Calculations on N-site O adjacent to Ga-site Li in wurtzite gallium nitride (P6_3mc, No. 186) (charge 0, spin 1/2, about Cs symmetry, nucleus: Ga with 4 N at 1.94 to 1.95 Å, 4.38 Å from the atom with the most spin, mean of 2 alike) with DD-PBE0 on HSE06 geometries (remark: the isotropic part lacks core polarization) yield an A_iso(⁶⁹Ga) of -7.88 MHz and an axial hyperfine coupling constant b of ⁶⁹Ga (with A∥ = a + 2b) of 0.89 MHz.

With r2SCAN on HSE06 geometries, we obtain for Ga-site Os in β-gallium oxide (charge +2, spin 3/2, on the Ga site with 6 O at a mean 2.00 Å, about Cs symmetry, nucleus: Ga with 4 O at 1.81 to 1.90 Å, 3.41 Å from the atom with the most spin, mean of 2 alike) (remark: the isotropic part lacks core polarization; in a test radical the isotropic part was over 25% off the all-electron value) an A_iso(⁶⁹Ga) of 14.7 MHz and an axial hyperfine coupling constant b of ⁶⁹Ga (with A∥ = a + 2b) of 1.63 MHz.